When HgNa₂O₂ (space group I4/mmm) (biaxially strained by -1.5% in the (001) plane) is calculated with PBEsol (remark: doubtful), the shortest distance from Hg to its first shell of neighbours is 1.974 Å and the longest distance from Hg to its first shell of neighbours is 1.974 Å.